* C1 Ge2 Si5(0 1 0) surface in Cm, No. 8, 7.3 Å thick layer: DFT (PBEsol) surface energy 1.00 J/m²
* Ba3 Ni2 O6(1 0 1) surface in I4/mmm, No. 139, 7.6 Å thick layer: BEEF-vdW (remark: doubtful: it includes the strain energy of another functional's geometry) surface energy 0.65 J/m²
* Ag1 Cd1 Ga1 Te3(0 1 0) surface in Cm, No. 8, 6.7 Å thick layer: HISS+SOC (remark: doubtful: it includes the strain energy of another functional's geometry) surface energy 0.27 J/m²
* RuRhCoAl in P3m1, (11-20) surface, 5.4 Å film: DFT (r2SCAN) surface energy 2.28 J/m²
* Al1 Ga2 Sb3(1 0 0) surface in Cmc2<sub>1</sub>, No. 36, 6.5 Å thick layer: r2SCAN+D3(BJ)-ATM (remark: doubtful: it includes the strain energy of another functional's geometry) surface energy 0.61 J/m²
* Ir1 Pd2 Sn4(10-11) surface in R-3m, No. 166, 10.8 Å thick layer: hybrid DFT (HSE06) (remark: doubtful: it includes the strain energy of another functional's geometry) surface energy 0.92 J/m²
* CdZn3S4 in Pmn21, (100) surface, 9.6 Å film: Stillinger-Weber (force field) surface energy 1.09 J/m²
* Au1 Cs1 Se3(1 0 0) surface in C2/c, No. 15, 9.1 Å thick layer: HISS (remark: doubtful: it includes the strain energy of another functional's geometry) surface energy 0.13 J/m²
* Ca1 O4 W1(1 0 0) surface in I4<sub>1</sub>/amd, No. 141, 11.0 Å thick layer: hybrid DFT (HSE06) surface energy 0.35 J/m²
* Ca1 Mg6 Y2(11-20) surface in P6/mmm, No. 191, 13.5 Å thick layer: DFT (PBEsol) surface energy 0.93 J/m²
* BaCuGa2 in Cmcm, (001) surface, 7.1 Å film: DFT (r2SCAN) surface energy 0.92 J/m²
* Ba2 Bi2 S5(1 1 0) surface in C2/m, No. 12, 9.7 Å thick layer: vdW-DF-cx (remark: doubtful: it includes the strain energy of another functional's geometry) surface energy 0.50 J/m²
* Heusler UNi<sub>2</sub>Sn(1 1 0) surface, 9.0 Å thick layer: PET-OMat-S (machine-learned potential) surface energy 1.20 J/m²
* LaScAl2 in P4/mmm, (110) surface, 10.0 Å film: DFT (r2SCAN) surface energy 1.02 J/m²
* Ti4RuAlN2 in P-6m2, (11-20) surface, 7.3 Å film: PET-OMAD-S (machine-learned potential) surface energy 2.49 J/m²
* Au4 Cu3 In1 Sn4(1 0 0) surface in C2/m, No. 12, 6.6 Å thick layer: DFT (PBEsol) surface energy 0.72 J/m²
* Ag2 Al1 Ba1(10-10) surface in P6<sub>3</sub>/mmc, No. 194, 11.9 Å thick layer: MACE-MPA-0 (machine-learned potential) surface energy 0.73 J/m²
* Cu4 Mg1 P2(0 0 1) surface in P4<sub>2</sub>/mnm, No. 136, 9.3 Å thick layer: hybrid DFT (HSE06) (remark: doubtful: it includes the strain energy of another functional's geometry) surface energy 0.89 J/m²
* Ni1 Po1(10-10) surface in P6<sub>3</sub>/mmc, No. 194, 7.2 Å thick layer: DFT (PBEsol) surface energy 0.62 J/m²
* HfIrCoAl in F-43m, (110) surface, 4.3 Å film: vdW-DF-cx (remark: doubtful: it includes the strain energy of another functional's geometry) surface energy 2.34 J/m²
* Ba1 Cu1 Ga2 Pd1(1 1 0) surface in P4/nmm, No. 129, 8.7 Å thick layer: DFT (r2SCAN) surface energy 0.89 J/m²
* ordered LaP<sub>0.2</sub>As<sub>0.8</sub>(1 0 0) surface in Immm, No. 71, 8.6 Å thick layer: PET-OMat-S (machine-learned potential) surface energy 1.02 J/m²
* I1 S2 Sb1 Sr1(0 1 0) surface in P2<sub>1</sub>/m, No. 11, 15.7 Å thick layer: DFT (r2SCAN) (remark: doubtful: it includes the strain energy of another functional's geometry) surface energy 0.19 J/m²
* Sc2Si3 in Fdd2, (100) surface, 9.0 Å film: SevenNet-0 (machine-learned potential) surface energy 1.02 J/m²
* C2 O1 Ti3(0 1 0) surface in C2/m, No. 12, 9.1 Å thick layer: DFT (r2SCAN) surface energy 2.64 J/m²
* Cd4HgS4Te in Imm2, (100) surface, 4.2 Å film: DFT (PBEsol) surface energy 0.29 J/m²
* Mg3S2Se in Immm, (100) surface, 7.4 Å film: r2SCAN+SOC (remark: doubtful: it includes the strain energy of another functional's geometry) surface energy 0.88 J/m²
* Cu2 Se3 Si1(0 1 0) surface in Cc, No. 9, 11.6 Å thick layer: PET-OMat-S (machine-learned potential) surface energy 0.26 J/m²
* Au5 Cu1 Sn6(10-10) surface in P-31m, No. 162, 6.4 Å thick layer: DFT (PBEsol) surface energy 0.81 J/m²
* Ge1 La4 Sb1(0 0 1) surface in P2<sub>1</sub>/m, No. 11, 8.6 Å thick layer: DFT (r2SCAN) surface energy 0.90 J/m²
* Ca3 N3 V1(0 0 1) surface in Cmcm, No. 63, 12.5 Å thick layer: DFT-LDA (remark: doubtful: it includes the strain energy of another functional's geometry) surface energy 1.14 J/m²
* cubic TiAl<sub>3</sub>(1 1 1) surface, 6.8 Å thick layer: LDA (VWN) (remark: doubtful: it includes the strain energy of another functional's geometry) surface energy 1.33 J/m²